Computed values

cubic SiCl4 (silicon(IV) chloride) in I-43m, #217, on the lattice of SiBr4 / HSE06+D3 / average nearest-neighbour interatomic distance 2.018 angstrom / mean distance between the Cl site and its first-shell neighbors 2.018 angstrom
monoclinic Au8InSn2 in C2/m, #12, -2.25% biaxial strain in the (001) plane, other dimensions held / PBEsol / average nearest-neighbour interatomic distance 2.853 angstrom / d_min(Au–first shell) 2.842 angstrom / maximum distance from Au to its first-shell neighbors 3.083 angstrom